Formula; System; Functional; Remark; Initial-state Ga 1s core-level shift (CLS) from the mean Ga binding energy in the defect-free film [eV]; Initial-state chemical shift of the Ga 1s XPS binding energy from the same atom's defect-free value [eV]
gallium zinc oxide (amorphous, 5 Ga per 1 Zn); "Ga atom (bonded to 5 O; 2.52 Å from the defect) at interstitial H (charge -1; as H on metal; nearest metals Ga at 1.6 Å, Ga at 2.1 Å, Ga at 2.5 Å, Ga at 3.0 Å and Ga at 3.7 Å)"; DFT (r2SCAN); "not checked against measurements; a learned potential made the glass; usually not the lowest form at this charge; includes a lasting rearrangement of the glass; without the cell's charged background, about 0.2 eV higher per unit of positive charge; with the core hole its sign may differ"; -0.76; 0.07
amorphous In-Ga-Zn oxide (In:Ga:Zn = 1:4:1); "Ga atom (bonded to 5 O; 2.83 Å from the defect) at an O vacancy holding one H (charge -1; as H on metal; the missing O was bonded to 1 In, 1 Ga and 1 Zn; nearest metals Zn at 2.2 Å, Ga at 2.2 Å, In at 2.5 Å, Ga at 2.8 Å and Zn at 3.1 Å)"; DFT (r2SCAN); "not checked against measurements; a learned potential made the glass; it may ionize in a larger cell; metals trap two of the electrons, and in HSE06 such forms are almost never as stable as charge +1; without the cell's charged background, about 0.2 eV higher per unit of positive charge; with the core hole its sign may differ"; 0.12; 0.18
indium gallium oxide (amorphous, 1 In per 5 Ga); "Ga atom (bonded to 5 O; 3.37 Å from the defect) at an O vacancy holding one H (charge -1; as H on metal; the missing O was bonded to 1 In and 2 Ga; nearest metals Ga at 1.7 Å, In at 1.9 Å, Ga at 2.1 Å, Ga at 3.1 Å and Ga at 3.6 Å)"; DFT (r2SCAN); "not checked against measurements; a learned potential made the glass; metals trap two of the electrons, and in HSE06 such forms are almost never as stable as charge +1; without the cell's charged background, about 0.2 eV higher per unit of positive charge; with the core hole its sign may differ"; -0.01; 0.09